Computed values

HSE06 gives a Cu dopant on a Si site in HfSiO4 in I4_1/amd a distance from the Cu atom to its nearest neighbour, O (charge -2) of 1.84 Å, a displacement of the Cu atom from the lattice site (charge -2) of 0.04 Å, a distance from the Cu atom to its nearest neighbour, O (charge -3) of 1.88 Å and a displacement of the Cu atom from the lattice site (charge -3) of 0.06 Å.